a collision-limit estimate on PBE0-D3(BJ) gives the gas-phase reaction Ti(NMe2)3(hfac) → Ti(NMe2)3 + hfac (hfac: hexafluoroacetylacetonato) (remark: not checked against measurements) an upper bound on log10(k∞/s⁻¹) at 200 °C of -28.5, an upper bound on log10(k∞/s⁻¹) at 300 °C of -19.8 and an upper bound on log10(k∞/s⁻¹) at 400 °C of -13.6.
a collision-limit estimate on PBE0-D3(BJ) gives the gas-phase reaction Ta(NtBu)Br3 → Ta(NtBu)Br2 + Br (remark: not checked against measurements) an upper bound on log10(k∞/s⁻¹) at 200 °C of -27.4, an upper bound on log10(k∞/s⁻¹) at 300 °C of -19.5 and an upper bound on log10(k∞/s⁻¹) at 400 °C of -14.0.
a collision-limit estimate on ωB97M(2)//PBE0-D3(BJ) gives the gas-phase reaction GaCl2(NiPr2) → GaCl2 + NiPr2 (remark: not checked against measurements) an upper bound on log10(k∞/s⁻¹) at 200 °C of -14.8, an upper bound on log10(k∞/s⁻¹) at 300 °C of -8.7 and an upper bound on log10(k∞/s⁻¹) at 400 °C of -4.4.
a collision-limit estimate on ωB97M-V//PBE0-D3(BJ) gives the gas-phase reaction Zr(CH2tBu)Cl3 → ZrCl3 + CH2tBu (remark: not checked against measurements) an upper bound on log10(k∞/s⁻¹) at 200 °C of -11.5, an upper bound on log10(k∞/s⁻¹) at 300 °C of -6.0 and an upper bound on log10(k∞/s⁻¹) at 400 °C of -2.2.
a collision-limit estimate on r²SCAN-D4//PBE0-D3(BJ) gives the gas-phase reaction BiMe2(nPr) → BiMe2 + nPr (remark: not checked against measurements) an upper bound on log10(k∞/s⁻¹) at 200 °C of -0.6, an upper bound on log10(k∞/s⁻¹) at 300 °C of 2.9 and an upper bound on log10(k∞/s⁻¹) at 400 °C of 5.4.
a collision-limit estimate on CCSD(T)//PBE0-D3(BJ) predicts that the gas-phase reaction Zr(NMe2)4(NH2Me) → Zr(NMe2)4 + MeNH2 (remark: not checked against measurements) has an upper bound on log10(k∞/s⁻¹) at 200 °C of 12.3.
a collision-limit estimate on ωB97M-V//PBE0-D3(BJ) predicts that the gas-phase reaction Ga(nPr)3 → Ga(nPr)2 + nPr (remark: not checked against measurements) has an upper bound on log10(k∞/s⁻¹) at 200 °C of -12.2, an upper bound on log10(k∞/s⁻¹) at 300 °C of -6.3 and an upper bound on log10(k∞/s⁻¹) at 400 °C of -2.2.
a collision-limit estimate on ωB97M-V//PBE0-D3(BJ) predicts that the gas-phase reaction SiH2(NHtBu)2 → SiH2(NHtBu) + NHtBu (remark: not checked against measurements) has an upper bound on log10(k∞/s⁻¹) at 200 °C of -26.1, an upper bound on log10(k∞/s⁻¹) at 300 °C of -17.8 and an upper bound on log10(k∞/s⁻¹) at 400 °C of -12.0.
a collision-limit estimate on PBE0-D3(BJ) predicts that the gas-phase reaction TeH(OtBu) → TeH + OtBu (remark: not checked against measurements; spin-orbit coupling is treated only roughly) has an upper bound on log10(k∞/s⁻¹) at 200 °C of -4.0, an upper bound on log10(k∞/s⁻¹) at 300 °C of -0.2 and an upper bound on log10(k∞/s⁻¹) at 400 °C of 2.4.
a collision-limit estimate on CCSD(T)//PBE0-D3(BJ) predicts that the gas-phase reaction ZrI(NMe2)3 → ZrI(NMe2)2 + NMe2 (remark: not checked against measurements) has an upper bound on log10(k∞/s⁻¹) at 200 °C of -22.6, an upper bound on log10(k∞/s⁻¹) at 300 °C of -15.1 and an upper bound on log10(k∞/s⁻¹) at 400 °C of -9.9.
a collision-limit estimate on CCSD(T)//PBE0-D3(BJ) predicts that the gas-phase reaction MoF5(NCO) → MoF5 + NCO (remark: not checked against measurements) has an upper bound on log10(k∞/s⁻¹) at 200 °C of -5.8, an upper bound on log10(k∞/s⁻¹) at 300 °C of -1.4 and an upper bound on log10(k∞/s⁻¹) at 400 °C of 1.7.
a collision-limit estimate on CCSD(T)//PBE0-D3(BJ) gives the gas-phase reaction TaF2(OH)3 → TaF(OH)3 + F (remark: not checked against measurements) an upper bound on log10(k∞/s⁻¹) at 200 °C of -47.3, an upper bound on log10(k∞/s⁻¹) at 300 °C of -35.8 and an upper bound on log10(k∞/s⁻¹) at 400 °C of -27.7.